DFT results

Formula, Symmetry, Case, Theory, Remark, Result
Ga4TeS3, "P3m1, trigonal", -, optB88-vdW, -, lowest optical phonon at the zone centre (negative if imaginary) 13.10 cm⁻¹
PdNiCo4Fe6, "C2/m, monoclinic", -, r²SCAN, doubtful: it relaxed to a cell whose proportions differ from the given one's by over 8%, bulk modulus 193 GPa
NaCd2AlS4, I-42m, -, vdW-DF3-opt2, -, bulk modulus 49 GPa
W3Ge4, I4/mmm, -, PBEsol, -, elastic constant C44 184.6 GPa; Poisson's ratio (Hill average) 0.207; longitudinal speed of sound in a polycrystal 5.546 km/s; transverse speed of sound in a polycrystal 3.370 km/s; elastic Debye temperature 449.9 K
In2B4As3Sb3, "P3m1, trigonal", -, PBEsol, -, density of states within about 0.4 eV of the Fermi level 0.131 states/eV per atom
AlCaBa2, "P4/mmm, tetragonal", -, r²SCAN, -, phonon-limited resistivity at 300 K 51 μΩ cm
GaAl2BAs4, P3m1, -, GFN1-xTB (tight binding), without LO-TO splitting, highest zone-center phonon frequency 574 cm-1
YBS3, "C2/m, monoclinic", -, r2SCAN+D3(BJ)-ATM+SOC, -, formation energy -1.4 eV/atom
PbHf3O8, "Immm, orthorhombic", -, r²SCAN, -, longest distance from Hf to its first shell of neighbours 2.106 Å
Au2MnGeS4, I-4, on the lattice of Ag2MnGeS4, HISS, -, net magnetic moment 0.0 μB/atom
Ga2Ag2TeS3, "C2, monoclinic", -, r²SCAN, -, formation energy -0.6 eV/atom
BaPt3, R-3m, -, HSE12, without LO-TO splitting, highest zone-center phonon frequency 157 cm-1